DFT results

Measurements on Cu2O (Pn-3m) find a work function of 5 eV. Calculations on the (100) Cu₂O surface (P2₁/m, no. 11) (terminated by a half layer of Cu over O) with r2SCAN yield a work function of 5.3 eV.
Calculations on the (001) PtNi₃ surface (Pmmm, no. 47) (terminated by a half layer of Ni over Pt) with r2SCAN yield a work function of 4.8 eV.
Calculations on the (001) Al₃Fe₂Si₃ surface (P2₁/c, no. 14) (terminated by 2 Si over Si) with r2SCAN yield a work function of 4.3 eV.
Calculations on the (101̄1) Sc₇P₃ surface (P6₃mc, no. 186) (terminated by P over 2 Sc) with r2SCAN yield a work function of 3.3 eV.
With r2SCAN, we obtain for the (001) TiAlN₂ surface (P4/mmm, no. 123) (terminated by AlN over TiN) a work function of 2.6 eV.
Calculations on the (101̄0) PdUSb surface (P6₃/mmc, no. 194) (terminated by a half layer of U over PdSb) with r2SCAN yield a work function of 2.5 eV.
With r2SCAN, we obtain for the (101) surface of MgPd4Cu3 (P4/mmm) (ending in 2 Pd over 2 Cu) a work function of 4.7 eV.
Calculations on the (101̄0) Cr₆C₂N surface (P3̄1m, no. 162) (terminated by Cr₂N over Cr₂C) with r2SCAN yield a work function of 3.6 eV.